Within r²SCAN on HSE06 geometries, C on O's site next to Mg on Hf's site in HfZrO4 (Pc) (polar orthorhombic phase, Hf and Zr in alternate (001) planes, charge +1, spin 1/2, on the O site with 2 Hf and 1 Zr at a mean 2.11 Å, about C1 symmetry, nucleus: Hf with 6 O at 2.10 to 2.27 Å and 1 C at 2.26 Å, 2.26 Å from the atom with the most spin) (remark: this charge is never the stable one; the isotropic part lacks core polarization) is found to have an A_iso(¹⁷⁷Hf) of -18.8 MHz and a dipolar ¹⁷⁷Hf hyperfine coupling constant T (A∥ = a_iso + 2T) of 3.90 MHz.
Within DD-PBE0 on HSE06 geometries, the Ta–Sc complex (Ta_{Hf}–Sc_{Hf}) in baddeleyite-type hafnia (charge +1, spin 1/2, about C1 symmetry, nucleus: Hf with 7 O at 2.04 to 2.24 Å, 2.24 Å from the atom with the most spin) (remark: the isotropic part lacks core polarization) is found to have an A_iso(¹⁷⁷Hf) of -13.8 MHz and a dipolar ¹⁷⁷Hf hyperfine coupling constant T (A∥ = a_iso + 2T) of -0.64 MHz.